r²SCAN gives the (110) surface of PbSn2SSe2 in I4/mmm (8.9 Å film) an ionization potential (IP) of 4.08 eV.
r²SCAN gives Au at the Rh position (Au_{Rh}) in ScMnRh2 in Fm-3m (1 in 16) a D(E) averaged from about 0.4 eV below to about 0.4 eV above EF of 0.370 states/eV per atom, a spin polarisation near the Fermi level of 20.08 % and a maximum atom-resolved spin moment of 4.093 Bohr magnetons.
SCAN gives B3 beryllium selenide a volume of 17.1 Å^3/atom.
r²SCAN predicts that AgBi2O3F in P21/m has a lattice constant a of 7.695 angstrom, a unit-cell parameter b of 3.553 angstrom and a c-axis lattice parameter of 8.590 angstrom.
GGA-PBEsol predicts that a neutral Te vacancy (next to 4 Zn) in MgZn3SeTe3 in Cm (32-atom cell) has a mean outward NN displacement Δr around the defect of -0.263 angstrom and a maximum host-atom displacement of 0.916 angstrom.
r2SCAN-L gives HfNb2IrO8 in Cmmm a D(E) averaged from about 0.4 eV below to about 0.4 eV above EF of 0.143 states/eV per atom.
PBEsol+D3(BJ) gives Ga at the Ge position (Ga_{Ge}) in ordered Ge0.5Si2Sn0.5C2 in I-4 (1 in 4) (remark: doubtful: the moment doesn't fit the electron count, so bands are partly filled on this k-mesh) a calculated max. energy gap near EF of 0.650 eV and a calculated energy separation between the highest filled and lowest empty states of 0.000 eV.
GGA-PBEsol predicts that P at the S position (P_{S}) (site 3 of 3) in Ba6PtS5 in C2/m (1 in 15) has a total magnetic moment per cell of 1 Bohr magnetons and a maximum atom-resolved spin moment of 0.612 Bohr magnetons.
HSE12 gives LuInSc2Tl4Se8 in C2/m a calculated Eg of 0.21 eV.
GGA-PBEsol predicts that Ti2RhPtAg2Al2 in P-4m2 has a volume of 15.2 Å^3/atom.
r²SCAN predicts that Au at the Cu position (Au_{Cu}) in PdCuF6 in R-3 (1 in 4) (remark: doubtful) has a substitution energy of 3.00 eV.
GGA-PBEsol gives the (11-20) surface of CuPt-ordered GaP0.5As0.5 in R3m (3.9 Å film) an electron affinity χ of 3.76 eV.
optPBE-vdW gives a neutral Cu antisite on the Hf site (Cu_{Hf}) (8-fold site) in Hf5Cu3 in P4/mmm (32-atom cell, Hf-rich) (remark: doubtful: it includes the strain energy of another functional's geometry) a formation enthalpy of 0.85 eV.
MACE-MPA-0 (machine-learned potential) predicts that the (100) surface of BaMgBi2 in P4/nmm (7.0 Å film) has a surface formation energy of 0.51 J/m².
r²SCAN predicts that a neutral Ti vacancy defect (Vac_{Ti}) (site 3 of 3) in Ti3GaC in Cmmm (30-atom cell) has a mean outward NN displacement Δr around the defect of -0.114 angstrom and a maximum host-atom displacement of 0.245 angstrom.
HSE12 gives the (11-20) surface of Ti2RhC in R-3m (5.9 Å film) (remark: doubtful: it includes the strain energy of another functional's geometry) a surface formation energy of 2.49 J/m².